Computed values

regular Hf–O bond near the interface between amorphous InGa3Zn2O8 and amorphous HfO2 on top of it, 3.0 Å into the amorphous HfO2 from interface 1, total charge 0, reaction: Hf-O + H2O → Hf-OH + H-O by HISS (remark: one path at one site in one model; an end point may not be fully relaxed; may include a change elsewhere in the stack; the path dips below its start; the reactants have a lower arrangement; the products have a lower arrangement; not checked against measurements) -> ΔE_rxn 0.27 eV
SiH3F(ads) → SiH3(ads) + F(ads) on tetragonal MoSi2(110) (Mo/Si termination) by rev-vdW-DF2 (remark: it probably has a faster way to split) -> transition-state F–Si bond length for the bond being broken 2.29 Å, magnitude of the imaginary frequency at the transition state in the rigid-slab approximation 152 1/cm, net atomic Bader charges summed over the adsorbate in the transition state -0.67 e, E_ZPE(TS) − E_ZPE(IS) 0.02 eV
C-substituted Pca2₁ Hf0.5Zr0.5O2, 6.25% of cation sites, 0 GPa, one Hf15Zr15C2O64 quasirandom supercell, spatially uniform +P to −P switching, tetragonal pathway by HSE06 on r2SCAN+rVV10 geometries (remark: the tetragonal structure is distorted) -> calculated VBM–CBM gap (at the transition state) 5.55 eV
the gas-phase dissociative electron attachment e⁻ + Sb(NMe2) → Sb + NMe2⁻ by B2GP-PLYP-D3(BJ)//ωB97X-D3(BJ) (remark: not checked against measurements; a ground state's spin is unsure) -> thermochemical threshold at 0 K 1.44 eV
the reaction TiI* → Ti* + I* on Al-terminated γ-TiAl(110) by harmonic transition-state theory on rev-vdW-DF2 (remark: this method missed its lab check on barriers) -> log10(k1/s⁻¹), forward step, T = 200 °C 2.8, log10(k1/s⁻¹), forward step, T = 300 °C 4.5, log10(k1/s⁻¹), forward step, T = 400 °C 5.6, lg(k_rev/s⁻¹) at 300 °C, site-normalised, unit coverages 11.8
elementary step SiClF3* → SiClF2* + F* at the Co/Si-terminated (100) surface of CoSi by r2SCAN+rVV10//rev-vdW-DF2 (remark: not checked against measurements; the slab's lower magnetic state isn't used) -> reaction energy relative to isolated adsorbed species, without coadsorbate interactions -0.63 eV
ceria (CeO2), point defect N_O by DFT-r2SCAN (remark: this charge state isn't settled) -> N local moment for q = +4 (PAW sphere) 0.37 μB, N local moment for q = +2 (PAW sphere) 0.46 μB
abstraction TaI5(g) + CH3(g) → TaI4(g) + CH3I(g) by transition-state theory with Eckart tunneling on PW6B95-D3(BJ)//ωB97X-D3(BJ) (remark: not checked against measurements; strong spin-orbit coupling is left out) -> log10 k at 100 °C (high-pressure limit, k in cm³ molecule⁻¹ s⁻¹) -12.4, log10 k at 200 °C (high-pressure limit, k in cm³ molecule⁻¹ s⁻¹) -12.4, log10 k at 300 °C (high-pressure limit, k in cm³ molecule⁻¹ s⁻¹) -12.3, log10 k at 400 °C (high-pressure limit, k in cm³ molecule⁻¹ s⁻¹) -12.3